DFT results

Formula & Symmetry & System & experiment & Theory & Result \\
\hline
CrAuSe4 & P2/m & spins parallel & - & DFT-LDA & magnetic moment 0.46 μB/atom \\
In2Si2O7 & Fd-3m & -1% biaxial strain in the (001) plane & - & GGA-PBEsol & electron effective mass 0.28 m_e \\
LuGaO3 & Imma & - & LuGaO3 (phase not stated): density = 8.8 g/cm³ & r²SCAN & density 8.915 g/cm³; mean distance to the nearest neighbour 2.010 Å; lattice constant a 5.321 Å; lattice constant b 7.736 Å; lattice constant c 5.298 Å; mean distance from the Lu site to its 5 nearest neighbours 2.249 Å \\
monoclinic C24H16 & P21 & pressure: 4 GPa & - & rVV10 & longest distance from H to its first shell of neighbours 1.090 Å; change in volume -14.46 % \\
cubic Ba2RuFeSe6 & Fm-3m & - & - & WC & density of states within about 0.2 eV of the Fermi level 1.141 states/eV per atom; spin polarisation near the Fermi level -8.95 %; largest spin moment on one atom 2.750 μB \\
tetragonal Na2AgAsS4 & I-4 & - & - & GGA-PBEsol & electron effective mass 0.33 m_e \\
rhombohedral PbGe3Te4 & R3m & pressure: 2 GPa & - & GGA-PBEsol & theoretical smallest direct gap 0.348 eV \\
FeSb2O6 & P-31m & P-31m order with 67% unlike pairs & - & DFT-LDA & magnetic moment 0.45 μB/atom \\
RbVBr3 & P63/mmc & -0.75% uniaxial strain along [1-100] & - & r²SCAN & magnetic moment 0.60 μB/atom \\
cubic VCrMnGe & F-43m & - & - & DFT-LDA & density of states within about 0.2 eV of the Fermi level 1.088 states/eV per atom; mean Fermi velocity 2.263 10⁵ m/s; largest spin moment on one atom 0.000 μB; spin polarisation near the Fermi level -49.73 % \\
trigonal CaMgCo2Si2 & P-3m1 & - & - & r²SCAN & volume 16.1 Å³/atom \\
orthorhombic MoO3 & - & (010) biaxial strain, ε = +2.4% & unstrained MoO3 (Pnma): band gap = 2.9 eV (direct) & HSE & theoretical band gap 3.64 eV \\